First-principles data

DFT-HSE06 predicts that Cd2HgSeTeS (C2) has a mass per unit volume of 6.167 g/cm^3, an average nearest-neighbor distance ⟨d_NN⟩ of 2.626 Å, a unit cell dimension a of 6.211 Å, a b lattice parameter of 18.53 Å, a length of lattice vector c of 6.216 Å and an interaxial angle β in the conventional cell of 90.06 °.

rigid-ion Morse (force field) gives Ba2SrTi3O9 (P3m1, trigonal) (remark: doubtful) a VRH shear modulus G of 89.52 GPa, an E_Hill of 227.3 GPa, a c11 of 311.1 GPa, a c12 of 104.0 GPa, a c13 of 78.62 GPa and a c33 of 334.9 GPa.

r2SCAN+D4 predicts that MgZnS2 (Pna21) (+1% biaxial strain in the (001) plane) has a ΔE vs. the undeformed cell of 1.617 meV/atom and a mean in-plane stress σ_∥ (positive = tensile) of 1.224 GPa.

DFT-HSE06 predicts that Sr2ZrTiN4 (P4mm) (on the lattice of Ba2ZrTiN4) has a computed minimum direct band gap of 2.072 eV.

DFT-PBEsol gives magnesium sulfide (P42/mnm, tetragonal) a computed bandgap of 3.28 eV.

vdW-DF2 predicts that ordered BaPdSi0.5Ge2.5 (Amm2, orthorhombic) has a computed bandgap of 0.00 eV.

DFT-r2SCAN predicts that Pd3Cu5 (Cmmm, orthorhombic) (+2.4% uniaxial strain along [001]) has a volume of 12.9 Å³/atom.

DFT-PBEsol gives SrGeP2 (I-42d) a compression modulus of 52 GPa.

HSEsol predicts that SrMgAu2In2 (P-3m1, trigonal) has a softest optical mode frequency at q = 0 (negative if unstable) of 44.12 cm-1.

PET-OMat-S (machine-learned potential) predicts that BaAlSn (P-6m2, hexagonal) has a softest optical mode frequency at q = 0 (negative if unstable) of 13.84 cm-1.

HISS+SOC gives NbRuPd (P63/mmc) a computed bandgap of 0.00 eV.

r2SCAN+SOC predicts that Ta3V2W (Cmmm, orthorhombic) (on the lattice of Ta3Nb2W) has a DOS near E_F (about ±0.2 eV) of 1.387 states/eV per atom.

MACE-MPA-0 (machine-learned potential) predicts that Rb2TlInO4 (P2/m, monoclinic) (-2% biaxial strain in the (010) plane) has a ΔE vs. the undeformed cell of 5.220 meV/atom and a mean in-plane stress σ_∥ (positive = tensile) of -2.552 GPa.

MACE-MPA-0 (machine-learned potential) predicts that Hf3Te (Pm-3m) has a volume of 21.3 Å³/atom.

DFT-HSE06 gives ordered Ga0.4Al0.6P0.6As0.4 (Imm2, orthorhombic) a computed bandgap of 2.14 eV.

r2SCAN+rVV10 predicts that In4N2AsSb (Pmm2, orthorhombic) has a formation enthalpy of 0.06 eV/atom.